With DD-PBE0 on HSE06 geometries, we obtain for Mn replacing Ga next to B replacing Ga in wurtzite gallium nitride in No. 186 (charge +1, spin 3/2, about C1 symmetry, nucleus: Ga with 4 N at 1.93 to 2.01 Å, 3.24 Å from the atom with the most spin) (remark: the isotropic part lacks core polarization) an isotropic hf interaction constant a of ⁶⁹Ga of 21.4 MHz and a ⁶⁹Ga anisotropic hyperfine parameter b (A∥ = a + 2b) of 1.65 MHz.